DFT results

HSE06 on r²SCAN geometries gives an O atom (bonded to 1 In, 1 Ga and 1 Zn; 3.79 Å from the defect) at an O vacancy (charge 0; the missing O was bonded to 2 In, 1 Ga and 1 Zn; nearest metals Zn at 1.8 Å, In at 1.9 Å, In at 2.7 Å, Ga at 3.3 Å and Ga at 3.5 Å) in a-InGaZnO4 model prepared by cooling at 270 K/ps (remark: such values missed their lab check; a learned potential made the glass; includes a lasting rearrangement of the glass) an electric quadrupole coupling constant C_Q of the O-17 nucleus of 3.63 MHz.